| crystal | case | method | remark | result |
|---|---|---|---|---|
| (100)-oriented Si slab with a 2×1 reconstruction and every dimer atom singly terminated by H | one impact of a neutral 15 eV Ar atom, polar angle 0°, aim offset 0.1 Å from the middle of the largest open gap between the top atoms, incoming line 1.91 Å from Si (1.2 Å below top) and 0.15 Å from Si (2.5 Å below top), 0 K substrate, depths below the host's highest atom, negative above it | r²SCAN molecular dynamics | one trajectory, not a mean | projectile's kinetic energy 50.3 fs into the simulation 2.72 eV; projectile's kinetic energy 59.1 fs into the simulation 0.58 eV; projectile's kinetic energy 142.7 fs into the simulation 0.04 eV; projectile's kinetic energy 268.1 fs into the simulation 0.15 eV; projectile's kinetic energy 382.5 fs into the simulation 0.72 eV; projectile's kinetic energy 448.5 fs into the simulation 0.78 eV |
| rearranged a-Si3N4 slab with NH2 and NH species | one impact of a neutral 50 eV Ar atom, normal incidence, impact parameter 1.32 Å to N (3.1 Å below the top) and 1.86 Å to another N (2.8 Å below the top), slab at 0 K, depths below the host's highest atom, negative above it | r²SCAN molecular dynamics | one trajectory, not a mean; a learned potential made the glass | projectile's kinetic energy 0.8 fs into the simulation 50.03 eV; projectile's kinetic energy 5 fs into the simulation 50.02 eV; projectile's kinetic energy 9.2 fs into the simulation 49.88 eV; projectile's kinetic energy 13.4 fs into the simulation 48.92 eV; projectile's kinetic energy 17.6 fs into the simulation 44.63 eV; projectile's kinetic energy 22.9 fs into the simulation 28.60 eV |
| chlorinated monoclinic HfO2(-111) with 2.3 terminal Cl per nm² and 6.9 bridging Cl per nm² | one impact of a neutral 25 eV Ar atom, incident along the normal, aimed at a point 0.1 Å from the highest Hf atom, on a line that passes 0.10 Å from Hf at the top and 1.27 Å from O 1.5 Å below the top, slab at 0 K, at the moment of the greatest force on the projectile | r²SCAN molecular dynamics | the total energy wasn't well conserved; one trajectory, not a mean | projectile kinetic energy Ek 1.41 eV |